DFT results

Q: What does DFT (r2SCAN) give for Ca2Au6GeSi (Pmmn)?
A: The formation enthalpy is -0.5 eV atom⁻¹.

Task: estimate the DFT (r2SCAN) result for Cu1 La1 Mg11 (C2/m).
Answer: average volume of lanthanum atoms by Bader partitioning 29.6 Å3, average volume of magnesium atoms by Bader partitioning 15.6 Å3 and average volume of copper atoms by Bader partitioning 61.3 Å3